| Compound | Space group | Functional | Result |
|---|---|---|---|
| HfSnO4 | No. 119 | r2SCAN meta-GGA | G-modulus 48.8 GPa; elastic modulus 134 GPa; Poisson ratio 0.38; theoretical density 7.20 g/cm³; bulk modulus B 182 GPa; universal elastic anisotropy index 1.6 |
| Sc2MnInC | No. 123 | r2SCAN meta-GGA | zz component of the Sc electric-field-gradient tensor in its principal axis system -8.52 ×10²¹ V/m²; η_Q(Sc) 0.10; magnitude of the Sc quadrupole coupling constant 45.3 MHz; highest zero-field quadrupole resonance frequency of the Sc nuclei 9.70 MHz; zz component of the Mn electric-field-gradient tensor in its principal axis system -11.4 ×10²¹ V/m²; η_Q(Mn) 0.00 |
| WO2F2 | No. 9 | r²SCAN+rVV10 | b-axis hole mass m_h,b 0.98 m_0; hole effective mass along [001] 1.4 m_0 |
| RhPtZn4Ge2 | P-6m2 | r2SCAN meta-GGA | unscreened intraband plasma energy 4.84 eV; minimum unscreened plasma energy over polarizations 1.89 eV; energy of the lowest-lying plasmon 16.89 eV; absorptance averaged over the solar spectrum in the opaque limit 45 %; visible transmittance T_vis at a film thickness of 10 nm 21 %; spectral width of the indefinite-permittivity range 0.00 eV |
| Mg5Pd | No. 65 | r2SCAN meta-GGA | bulk resistivity times mean free path along the axis where the product is largest 14.9 ×10⁻¹⁶ Ω m² |
| Cs2Li2SnI6 | No. 12 | r²SCAN+rVV10 | Cs 5p orbital occupancy per atom 6.0; DOS-weighted average of E − E_VBM over occupied Cs 5p states -7.95 eV; Sn 5s orbital occupancy per atom 2.0; DOS-weighted average of E − E_VBM over occupied Sn 5s states -5.21 eV; Sn 5p orbital occupancy per atom 1.6; I 5p orbital occupancy per atom 5.6 |
| NiAuTe2 | No. 166 | HSE06 hybrid DFT | magnitude of the largest Ni magnetic moment within atomic spheres 1.05 μ_B |
| Ba6Ag5In | No. 71 | r2SCAN meta-GGA | average interband ε₂ between 800 and 2500 nm 22 |
| Mg6MnSe8 | No. 225 | r2SCAN meta-GGA | G-modulus 38.5 GPa; elastic modulus 94.7 GPa; Poisson ratio 0.23; theoretical density 4.32 g/cm³; bulk modulus B 58.2 GPa; universal elastic anisotropy index 0.01 |
| AuSc7S5 | Cmcm | r2SCAN meta-GGA | orbital-resolved DOS at E_F for Au 5d (eV⁻¹ per Au atom) 0.099; orbital-resolved DOS at E_F for Sc 3d (eV⁻¹ per Sc atom) 0.84; orbital-resolved DOS at E_F for S 3p (eV⁻¹ per S atom) 0.065 |
| K4MgZnSn2 | C2/m | r2SCAN meta-GGA | magnitude of the Mg quadrupole coupling constant 19.9 MHz; highest zero-field quadrupole resonance frequency of the Mg nuclei 5.95 MHz; zz component of the Zn electric-field-gradient tensor in its principal axis system -12.4 ×10²¹ V/m²; η_Q(Zn) 0.13; magnitude of the Zn quadrupole coupling constant 36.5 MHz; highest zero-field quadrupole resonance frequency of the Zn nuclei 10.9 MHz |
| Sn4Bi3 | R-3m | r²SCAN+rVV10 | real part of the dielectric constant at a wavelength of 633 nm -40; imaginary permittivity ε″ at 633 nm 10 |